Formula & Space group & Method & Aggregate compressional wave velocity V$_{P}$ [km s⁻¹] & Transverse sound velocity v$_{t}$ of the polycrystalline aggregate [km s⁻¹] & Elastic-constant Debye temperature T$_{D}$ [K] \\
\hline
ordered Ba$_{1.5}$Sr$_{0.5}$Au$_{2}$Sn & C2, monoclinic & PBEsol & 2.945 & 1.520 & 165.9 \\
ordered Hf$_{0.5}$Zr$_{2.5}$As$_{4}$ & I$\bar{4}$, tetragonal & PBEsol & 5.315 & 2.996 & 373.6 \\
Nb3Ni & Pm-3n & PET-OMat-S (machine-learned potential) & 5.697 & 2.973 & 388.4 \\
Y2MnFe3Al4C2 & Fmmm & r2SCAN & 7.622 & 4.640 & 638.5 \\